crystal  space group  case  method  result
yttrium cobalt carbide YCoC  P4<sub>2</sub>/mmc, tetragonal  (001)-oriented surface  DFT-r2SCAN  γ<sub>surf</sub> 2.16 J/m2
LaThCo4B4  P4/mmm  -  r²SCAN, Reuss's bound at 300 K  r2SCAN Reuss-averaged bulk modulus at 300 K 151.3 GPa
bismuth copper oxide BiCu<sub>4</sub>O<sub>3</sub>  P2<sub>1</sub>/c, monoclinic  -  r²SCAN+rVV10  formation enthalpy -0.65 eV atom⁻¹
calcium hafnium germanide Ca<sub>3</sub>Hf<sub>2</sub>Ge  Fd-3m, cubic  -  DFT-r2SCAN  calculated density 5.30 g/cm3; energy above the lowest-energy combination of other phases 379 meV per atom; crystal binding energy relative to isolated atoms 3.79 eV atom⁻¹; N(E<sub>F</sub>) 0.53 per eV per atom
Mn-Ag compound Mn<sub>3</sub>Ag  Cmcm, orthorhombic  -  DFT-r2SCAN  magnetization M 0.96 μB per atom
ordered Sc<sub>0.5</sub>Ga<sub>0.5</sub>N  Pmc2<sub>1</sub>, orthorhombic  -  DFT-r2SCAN  V/N 12.8 Å³/atom
AgTeOF<sub>5</sub>  C2/c, monoclinic  -  DFT-r2SCAN  V/N 15.3 Å³/atom
iron palladium antimonide FePd<sub>3</sub>Sb<sub>2</sub>  P-6m2, hexagonal  -  DFT-r2SCAN  largest atomic magnetic moment 2.88 Bohr magnetons; saturation magnetization 0.00 T; absolute spin polarisation at the Fermi level 0.00 %; ferromagnetic stabilization energy relative to the lowest competing magnetic order -21 meV per magnetic atom
manganese gold niobium sulfide MnAuNbS<sub>4</sub>  Cm, monoclinic  -  r²SCAN+rVV10  calculated density 6.26 g/cm3; energy above the lowest-energy combination of other phases 250 meV per atom; crystal binding energy relative to isolated atoms 4.40 eV atom⁻¹; N(E<sub>F</sub>) 0.17 per eV per atom
zirconium molybdenum oxide Zr<sub>2</sub>MoO<sub>7</sub>  P2<sub>1</sub>, monoclinic  -  r²SCAN+rVV10  V/N 13.3 Å³/atom
Ni2Al6O11  P-1  -  r²SCAN+U  rigidity modulus 120.3 GPa; Young's modulus 305 GPa
zirconium platinum antimonide Zr<sub>3</sub>Pt<sub>4</sub>Sb<sub>4</sub>  I-42m, tetragonal  -  DFT-r2SCAN  magnetization M 0.00 μB per atom